{"compound": "ZnHgSeTe", "space_group": "Pmm2", "system": "neutral Te vacancy, under +0.5% of biaxial strain in the (100) plane ({100} on the underlying tetragonal axes), 32-atom cell, from the pure elements", "method": "SevenNet-0 (machine-learned potential)", "defect formation energy [eV]": 1.2}
{"compound": "GaAl3P2As2", "space_group": "Pm", "system": "neutral arsenic antisite on the phosphorus site (next to 3 Al and 1 Ga), 32-atom cell, chemical potentials of the pure elements", "method": "MACE-MPA-0 (machine-learned potential)", "defect formation energy [eV]": 0.3}